{"formula": "cubic aluminium arsenide(111)", "sg": "F-43m, #216", "case": "19.7 Å thick slab, stepped cut, 8.03 × 8.03 Å surface cell, γ = 60°, topmost Al atom on one of the two faces", "xc": "r2SCAN meta-GGA", "remark": "may depend on the slab's thickness", "net Bader charge [e]": 1.75, "nearest Al–As separation [Å]": 2.41}
{"formula": "cubic iron monoaluminide(111)", "sg": "Pm-3m, #221", "case": "16.4 Å slab cut with a step profile, in-plane cell lengths 4.02 and 6.96 Å, Al lying 0.23 Å inward of the outermost atom", "xc": "r2SCAN meta-GGA", "remark": "a lower, probably false magnetic state was set aside", "net Bader charge [e]": 1.17, "nearest Al–Fe separation [Å]": 2.447}
{"formula": "cubic columbium(211)", "sg": "Im-3m, #229", "case": "16.2 Å slab with stepped termination, surface cell a = 2.86 Å, b = 9.34 Å, outermost Nb site", "xc": "r2SCAN meta-GGA", "remark": "r2SCAN probably overstates the clean faces' magnetism", "net Bader charge [e]": -0.15, "nearest-neighbor Nb-Nb distance [Å]": 2.677}
{"formula": "AlN", "sg": "F-43m", "case": "(111) surface, 20.2 Å slab, with a stepped cut in a cell of 6.18 × 6.18 Å at 60°, on one of the slab's two faces, for the outermost Al atom", "xc": "r2SCAN meta-GGA", "remark": "may depend on the slab's thickness", "net Bader charge [e]": 2.22, "nearest Al–N separation [Å]": 1.852}
{"formula": "tetragonal titanium(IV) oxide(101)", "sg": "P42/mnm, #136", "case": "rutile-type structure, 17.4 Å slab, cut between atomic planes 0.97 Å apart, with O outermost on both sides, reconstructed in a cell of 5.46 × 9.19 Å, for the outermost O atom", "xc": "r2SCAN meta-GGA", "remark": "may depend on the slab's thickness", "net Bader charge [e]": -1.03, "nearest O–Ti separation [Å]": 1.778}